amorphous InGaZnO4 (cooled at 3 K/ps), In atom (with a share of the trapped electrons; neighbours O at 2.08, 2.26, 2.27 and 2.49 Å; nearest metal Ga at 2.61 Å; 1.78 Å from the defect) at an O vacancy (charge 0; the missing O was bonded to 1 In, 1 Ga and 1 Zn; nearest metals Ga at 1.5 Å, Zn at 1.8 Å, In at 1.8 Å, In at 3.4 Å and Zn at 3.4 Å) / r2SCAN meta-GGA (remark: not checked against measurements; a learned potential made the glass; with the core hole its sign may differ) / In 1s binding energy shift without final-state effects, relative to the In average in the defect-free film: 0.36 eV / In 1s binding energy shift in the initial-state approximation, relative to the same atom without the defect: 0.38 eV
Al₀.₈₃Sc₀.₁₇N (wurtzite), In content 16.7% of cation sites, σ = 0, monodomain, single SQS configuration, Al₃₂Sc₈In₈N₄₈ / r2SCAN meta-GGA (remark: not checked against measurements) / elastic modulus C11: 314 GPa / elastic modulus C12: 135 GPa / elastic modulus C13: 117 GPa / elastic modulus C33: 282 GPa / elastic modulus C44: 92 GPa
amorphous oxide with a metal composition of In:Ga:Zn = 1:2:1, O atom (neighbours Ga at 1.85 Å (which has 3 O), In at 2.10 Å (5 O), In at 2.22 Å (6 O); 2.73 Å from the defect) at an O vacancy holding one H (charge +1; as H on metal; the missing O was bonded to 1 In, 1 Ga and 1 Zn; nearest metals Ga at 1.7 Å, Zn at 1.9 Å, In at 2.9 Å, Zn at 3.5 Å and Ga at 3.5 Å) / HSE06 ΔSCF on r²SCAN geometries (remark: not checked against measurements; a learned potential made the glass; includes a lasting rearrangement of the glass; without the cell's charged background, about 0.2 eV higher per unit of positive charge) / O 1s core-level shift (CLS) from the mean O binding energy in the pristine film: 0.03 eV
aqueous reaction with reactants HCl and SiF(NHSiH₃)₃ and products SiFCl(NHSiH₃)₂ and SiH₃(NH₂), 1 molar in pure water, molecules treated as undissociated, explicit solvent omitted / LC-ωPBE-D3(BJ)/SMD//B3LYP-D4 (remark: checked against only a few measurements) / ΔrG(25 °C): -18.0 kJ/mol
GaMe3 adsorbed on bare wurtzite ZnO(10-10), non-dissociative adsorption, θ = 0.75 nm⁻² / r²SCAN+rVV10 (remark: partly dissociated, with a bond stretched by over 18%) / surface distortion energy: 0.67 eV / adsorbate distortion energy: 1.67 eV / interaction energy (E_int) of the distorted fragments, adsorbate and surface: -4.10 eV / nonlocal vdW term of the adsorption energy: -0.39 eV
first transition state in the aqueous oxidation of the Si-Si bond of SiH2(SiH3)-SiH3 (a cluster model of silicon) by ClO⁻, 3 further explicit waters, etchant at 1 mol/L, multistep oxidation; at this point: Si-O forms / B3LYP-D4/C-PCM / silicon–silicon separation along the bond to the leaving group: 2.339 Å / magnitude of the imaginary wavenumber: 63 cm^-1 / interatomic distance r(Si-O) for the developing bond: 2.424 Å / angle θ between the incipient bond and the bond to the leaving group (LG): 87 °
4H-SiC in P6₃mc, Ta at an interstitial site, net magnetization 1 μB (q = 0), 0 μB (q = -1) / r2SCAN meta-GGA (remark: such barriers missed their lab check, and real ones can be far lower) / classical electron capture barrier at charge 0 from the configuration coordinate diagram: 0.00 eV / Marcus electron-capture barrier, q = 0: 0.01 eV
P21/c monoclinic phase of HfO₂ with Sc dopants at 6.25% of cation sites and charge-neutralizing O vacancies at 1.56% of sites, coherent with the (111) plane of the polar phase at 0% biaxial strain, in its own most stable orientation, one SQS supercell (Hf₃₀Sc₂O₆₃) / HSE06 on r²SCAN+rVV10 geometries (remark: not checked against measurements; the monoclinic phase is strongly distorted) / theoretical VBM–CBM gap (counting any defect levels): 5.37 eV
gas-phase dissociative ionization e⁻ + RhCp(CO) → Rh(CO)⁺ + Cp + 2 e⁻ / r²SCAN-D4//ωB97X-D3(BJ) (remark: not checked against measurements; a ground state's spin is unsure) / 0 K thermochemical threshold energy: 10.97 eV
wurtzite GaN, Ti at an interstitial site, charge +2, spin 1, about C3v symmetry, nucleus: Ga with 4 N at 1.90 to 2.03 Å and 1 Ti at 2.65 Å, 2.65 Å from the atom with the most spin, mean of 3 alike / HSE06 hybrid DFT (remark: the sign means little, as η is near 1) / nuclear quadrupole coupling constant (NQCC) of gallium-69: 28.0 MHz / asymmetry of the EFG tensor: 0.95
pair of neutral Ne and La atoms in vacuum, lowest state identified, atoms colliding head-on, vs. initial relative kinetic energy / scalar-relativistic MP2 (remark: not checked against measurements; less sure, as one determinant describes the pair poorly) / classical turning point at 30 eV: 1.281 Å
NH₂/NH-terminated amorphous Si₃N₄ (4.3 NH₂/nm², 4.3 NH/nm²), reaction Mo(NtBu)2(NMe2)2 → MoC12H30N4* (in which the surface's N-Si bond parts; Mo(NtBu)2(NMe2)2 = bis(tert-butylimido)bis(dimethylamido)molybdenum), at a gas pressure of 10 Pa, in a 2.33 nm² simulation cell / transition-state theory on optB88-vdW//r²SCAN+rVV10 (remark: r2SCAN+rVV10 missed its lab check on sticking probabilities; its edge-sharing tetrahedra may be unusually reactive; one patch of a glass that a learned potential made; other bonds change too; the slab has a lower form; with estimated vibrations) / log10 of the site-normalised net rate (s⁻¹) at 150 °C, parallel reactions not considered: -7.0 / log10 of the site-normalised net rate (s⁻¹) at 250 °C, parallel reactions not considered: -6.6 / log10 of the site-normalised net rate (s⁻¹) at 350 °C, parallel reactions not considered: -6.3 / log10 of the site-normalised net rate (s⁻¹) at 450 °C, parallel reactions not considered: -6.2
scission of RhCl(PF₃)₂* into Rh(PF₃)₂* and Cl* on Si-terminated MnP-type RhSi(011) (cell axes ordered b < a < c) / r²SCAN+rVV10//rev-vdW-DF2 (remark: this method puts whole depositions too far uphill) / energy of reaction with all species adsorbed separately: -0.59 eV
Si(110) covered with hydrogen except at the reacting site, band of the Si-H stretch of SiH bonded to Ge and two Si (one mode per cell) at the reacting site after the step SiH2Cl2(g) → SiHCl2* + H* (at two bonded surface atoms (bare Ge and bare Ge)), in-plane cell area of 1.3 nm² / GGA-PBEsol (remark: the product may have lower forms) / avg. bond length (stretching bonds): 1.506 Å
gaseous SiHFCl, name: chlorofluorosilyl radical / PBE0-D3(BJ)//ωB97X-D3(BJ) / adiabatic IE: 8.15 eV
electron-impact fragmentation of Se(NCO)₂ gas into the positive ion Se(NCO)⁺ and the negative ion NCO⁻ / r²SCAN-D4//ωB97X-D3(BJ) (remark: not checked against measurements) / 0 K thermochemical threshold energy: 7.98 eV
gas-phase ion-pair formation e⁻ + Si(allyl)F3 → SiF3⁻ + allyl⁺ + e⁻ / CCSD(T)//ωB97X-D3(BJ) (remark: not checked against measurements) / 0 K thermochemical threshold energy: 9.35 eV
Ga dangling bond backed by two As atoms and one O atom near the Al₂O₃ interface with the cation-terminated (001) face of In₀.₅Ga₀.₅As, within In₀.₅Ga₀.₅As at 0.3 Å from interface 2, formed by Al₂O₃ and the lower In₀.₅Ga₀.₅As(001) surface ending in a cation plane / r2SCAN meta-GGA (remark: one site in one model; one charge is only metastable; its depth differs with its charge; the same calculation in HSE06 failed its lab check on Si and SiC) / (+1/-1) charge transition level above the VBM of In₀.₅Ga₀.₅As: 0.78 eV / (0/-1) charge transition level above the VBM of In₀.₅Ga₀.₅As: 0.69 eV
gas-phase dissociative electron attachment e⁻ + SiMe2(iPr) → SiMe2⁻ + iPr / ωB97M-V//ωB97X-D3(BJ) (remark: not checked against measurements) / 0 K thermochemical threshold energy: 1.90 eV
Zn in place of one Si atom 0.6 Å below the Si-terminated hexagonal MoSi2(10-11) surface / RPBE on rescaled rev-vdW-DF2 geometries (remark: the same calculation in rev-vdW-DF2 missed its lab check on pure metals) / E_f(Zn_Si) with respect to solid Zn and Si: 0.37 eV / segregation energy relative to the equivalent site 4.5 Å below the surface (negative if this site is favored): -0.60 eV
bare ruthenium(0001), reaction [C2H5O]* + Hf(NMe2)4 → NMe2* + [C2H5O]Hf(NMe2)3 (Hf(NMe2)4 = tetrakis(dimethylamido)hafnium) at a full inhibitor layer of ethanol (bound by EtOH → C2H5O* + ½ H2; 5.7 per nm²), at a gas pressure of 10 Pa, in a 1.57 nm² simulation cell / transition-state theory on optB88-vdW//r²SCAN+rVV10 (remark: not checked against measurements; from a constrained structure, not a true saddle; the top may be a constrained point on the way into the layer; with estimated vibrations) / log k (base 10, k in s⁻¹) for the surface reaction from the adsorbed state at 250 °C: -7.3
otherwise H-covered Si(001)-2×1, reaction Si2H6(g) → SiH3* + SiH3* (dissociative adsorption; SiH3 goes to the Sb atom and SiH3 to the Si atom) at the two atoms of one dimer (bare Si and bare Sb), 2.36 nm² cell / HSE06-D3(BJ)//r²SCAN+rVV10 with a CCSD(T) cluster correction (remark: r2SCAN+rVV10 missed its lab check on barriers; other bonds change too; the surface rearranged as it relaxed) / activation energy relative to the initial point of the path: 1.00 eV / ETS − E(separated reactants): 0.67 eV / Ea,rev: 1.02 eV / Ea,overall (largest energy increase from any state to a later one): 1.00 eV
bare (010)-oriented β-Ga₂O₃ surface, adsorbed product of the step SiMe3(NMe2) → SiMe3* + NMe2*, surface coverage 0.73 nm⁻² / r²SCAN on r²SCAN+rVV10 geometries (remark: the surface is metastable, as it has a lower form; the product may have lower forms) / adsorbate-induced vacuum level shift relative to the adsorbate-free surface: -1.08 eV
near-interface oxygen vacancy in a-Al₂O₃/a-In₃GaZn₂O₈, a-In₃GaZn₂O₈ side, 0.1 Å from interface 1, local coordination 1 Al + 1 Ga + 1 In / TASK (remark: one site in one model; a metastable level in HSE06; the glass itself may hold the carrier; the same calculation in HSE06 missed its lab check) / Et − Ev (+1/0), a-In₃GaZn₂O₈: 1.75 eV